Computed values

compound, case, functional, "d_min(H–Ru), adsorbate H to surface Ru [Å]"
atomic H adsorbed on Ru(0001) precovered with 1.3 dmbd per nm², "1.59 nm² cell, dmbd: 2,3-dimethylbutadiene", rev-vdW-DF2, 1.90